We ran DFT-LDA on ordered Ga0.2Al0.8Sb (Imm2) and found that its E_form is -0.1 eV atom⁻¹.
We ran DFT (PBEsol) on TiNbN2 (C2/m) and found that its E_form is -1.8 eV atom⁻¹.
We ran PET-OMat-S (machine-learned potential) on In3GaAl2N6 (P3m1) and found that its E_form is -0.4 eV atom⁻¹.
We ran PET-OMAD-S (machine-learned potential) on In4AlBP6 (P3m1) and found that its E_form is -0.1 eV atom⁻¹.
We ran PET-OMat-S (machine-learned potential) on HfWN2 (P-6m2) and found that its E_form is -0.9 eV atom⁻¹.
When ordered Ta0.5Nb0.5N (P4/mmm) is calculated with PET-MAD-S 1.6 (machine-learned potential), the E_form is -1.1 eV atom⁻¹.
When V6GaAl5 (C2/m) is calculated with DFT (PBEsol), the E_form is -0.2 eV atom⁻¹.
We ran DFT (PBEsol) on HfCu (Cm) and found that its E_form is -0.1 eV atom⁻¹.
We ran MS2 on CsTlAs2F12 (P-1) (remark: doubtful: it includes the strain energy of another functional's geometry) and found that its E_form is -2.2 eV atom⁻¹.
We ran PET-MAD-S 1.6+D3(BJ) (machine-learned potential) on ScSbSe2Te (R3m) and found that its E_form is -1.1 eV atom⁻¹.
We ran DFT-LDA on TaZrS4 (P-6m2) and found that its E_form is -1.4 eV atom⁻¹.
We ran DFT-LDA on AlNbO4 (P-4m2) and found that its E_form is -3.1 eV atom⁻¹.
We ran r2SCAN+rVV10 on Sc5SbSe2Te7 (P3m1) and found that its E_form is -1.3 eV atom⁻¹.
We ran SevenNet-l3i5 (machine-learned potential) on NbP (F-43m) and found that its E_form is -0.1 eV atom⁻¹.
We ran DFT (PBE) on K2AgMnF6 (Fm-3m) (remark: doubtful: it includes the strain energy of another functional's geometry) and found that its E_form is -2.5 eV atom⁻¹.
We ran DFT (PBE) on MnFe2CoPt8 (Pmm2) and found that its E_form is -0.2 eV atom⁻¹.
We ran PET-OMat-S (machine-learned potential) on ordered Sb2S1.5Te1.5 (C2/m) (remark: doubtful: it includes the strain energy of another functional's geometry) and found that its E_form is -0.1 eV atom⁻¹.
When LuYAl2O6 (P-3m1) is calculated with AM05 (remark: doubtful: it includes the strain energy of another functional's geometry), the E_form is -3.2 eV atom⁻¹.
We ran DFT (PBE) on In6GaSb (P-6m2) and found that its E_form is 0.0 eV atom⁻¹.
We ran DFT (PBE) on GdFe2Ge2 (I4/mmm) and found that its E_form is -0.5 eV atom⁻¹.
When GeSiO4 (P21) is calculated with DFT (PBEsol) (remark: doubtful: it includes the strain energy of another functional's geometry), the E_form is -2.2 eV atom⁻¹.
When InPbSi (P6_3/mmc) is calculated with PET-MAD-S 1.6 (machine-learned potential), the E_form is 0.4 eV atom⁻¹.
When beta-MoB2 (R-3m) is calculated with revPBE (remark: doubtful: it includes the strain energy of another functional's geometry), the E_form is -0.4 eV atom⁻¹. In the lab, MoB2 (hexagonal, P6/mmm) shows a formation enthalpy of -96.2 kJ/mol (298 K).
When MgSiAs2O8 (Amm2) is calculated with TPSS (remark: doubtful: it includes the strain energy of another functional's geometry), the E_form is -1.6 eV atom⁻¹.
We ran DFT (PBEsol) on TaNbO5 (Pm) and found that its E_form is -2.8 eV atom⁻¹.
We ran DFT (PBE) on PbZnSSe (P3m1) and found that its E_form is -0.5 eV atom⁻¹.
When GeSnC (P3m1) is calculated with DFT (PBE) (remark: doubtful: it includes the strain energy of another functional's geometry), the E_form is 0.6 eV atom⁻¹.
When NaCoMnF6 (P4_2nm) is calculated with PBE+U, the E_form is -2.7 eV atom⁻¹.
When GaBP2 (P-4m2) is calculated with r2SCAN meta-GGA, the E_form is -0.3 eV atom⁻¹.
We ran DFT (PBEsol) on NaCr2S4 (P2/m) and found that its E_form is -0.8 eV atom⁻¹.
We ran DFT (PBE) on LuAlO3 (C2/m) and found that its E_form is -3.1 eV atom⁻¹.
When HoCoNiSb2 (P4/nmm) is calculated with DFT (PBE), the E_form is -0.5 eV atom⁻¹.